Computed values

At the DFT (r2SCAN) level, the (110) surface of Tb2Ni2In (space group Cmmm) (ending in Tb over Ni) shows a mean tensile surface stress (τ11 + τ22)/2 of 1.5 N/m. According to DD-RSH-CAM, a native Al interstitial (Al_{i}) in β-GaAlO3 has an ε(+/3+) − Ev of 5.21 eV and an Ec − ε(+/3+) of 1.81 eV. According to r2SCAN with HSE06 band edges, a Zr-for-La substitution (Zr_{La}) in La1 O4 Sb1 (space group No. 14) (in the growth regime where the defect forms most readily) (remark: further charges may be stable) has a defect formation energy at mid-gap of 0.76 eV. At the r2SCAN+rVV10 with HSE06 band edges level, a vacancy on the Sb sublattice (V_{Sb}) in trigonal SbI3 (remark: further charges may be stable) shows a zero-phonon line energy E_ZPL for capture of an electron by the defect with charge -2 of 1.80 eV, a relaxation energy for electron capture in charge state -2 of 0.76 eV, a ⟨ħω⟩ (e⁻ capture, initial q = -2) of 14 meV, a S (Huang–Rhys, lower bound) for e⁻ capture at q = -2 of 56.0, a classical energy barrier to non-radiative electron capture by the defect in charge state -2 of 0.35 eV and an Eem (radiative e⁻ capture, initial charge -2) of 1.04 eV.